DFT results

(110)-oriented Sr2MgBi2 surface (Cmc2_1, orthorhombic), 4.7 Å slab by DFT-HSE06 => mean nearest-neighbour (NN) spacing 3.021 angstrom, slab thickness d between the centres of the outermost atoms 4.076 angstrom, minimum distance between any two atoms 2.847 angstrom